{"compound": "monoclinic ZrO2", "space_group": "P21/c", "system": "C on O's site next to Ga on Zr's site, charge 0, spin 1/2, on the O site with 3 Zr at a mean 2.09 Å, about C1 symmetry, nucleus: Zr with 7 O at 2.04 to 2.35 Å, 3.32 Å from the atom with the most spin", "method": "DD-PBE0 on HSE06 geometries", "remark": "this charge is never the stable one", "quadrupole coupling eQVzz/h of ⁹¹Zr [MHz]": 33.9, "net spin on the atom (in its Voronoi cell) [electrons]": 0.012}